DD-r²SCANH with spin-orbit coupling gives Cu2Al2Te3Se in C2 a DD-r2SCANH minimum direct gap minus fundamental gap of 0.00 eV.
DD-r²SCANH gives CaNiCo$_2$O$_6$ in R-3, No. 148 a DD-r2SCANH minimum direct gap minus fundamental gap of 0.03 eV.
DD-r²SCANH with spin-orbit coupling gives Lu2I5Cl in F222 a DD-r2SCANH minimum direct gap minus fundamental gap of 0.05 eV.
DD-r²SCANH with spin-orbit coupling gives MgAl2HfN4 in Pc a DD-r2SCANH minimum direct gap minus fundamental gap of 0.48 eV.
DD-r²SCANH with spin-orbit coupling gives CuAlSi$_2$As$_4$ in I-4, No. 82 a DD-r2SCANH minimum direct gap minus fundamental gap of 0.00 eV.
DD-r²SCANH with spin-orbit coupling gives Ba$_4$Mg$_2$B$_3$C$_9$O$_{15}$N$_9$ in R3, No. 146 a DD-r2SCANH minimum direct gap minus fundamental gap of 0.02 eV.
DD-r²SCANH with spin-orbit coupling predicts that Zn2InPSe2 in Imm2 has a DD-r2SCANH minimum direct gap minus fundamental gap of 0.00 eV.
DD-r²SCANH gives BeCo2O4 in Imma a DD-r2SCANH minimum direct gap minus fundamental gap of 0.19 eV.